interstitial O near the orthorhombic Hf$_{0.5}$Zr$_{0.5}$O$_{2}$(100)/amorphous SiO$_{2}$ interface, 0.4 Å into the orthorhombic Hf0.5Zr0.5O2 from interface 2, bonded to 1 Hf + 1 Si + 1 Zr at charge +2, bonded to 1 Hf + 1 Si + 1 Zr at charge -2
functional: HISS
remark: one site in one model; shallow levels aren't counted; its rebonding leaves an atom further out short of a bond; the defect moves or rebonds away from this site; its depth differs with its charge
equilibrium defect charge state for E$_{F}$ at the orthorhombic Hf$_{0.5}$Zr$_{0.5}$O$_{2}$ VBM: 2 e
lowest-formation-energy charge state at the CBM of orthorhombic Hf$_{0.5}$Zr$_{0.5}$O$_{2}$: -2 e